1. ScN (scandium mononitride) (No. 194), -1.5% biaxial strain in the (0001) plane: optB88-vdW electron effective mass m* 0.37 m_0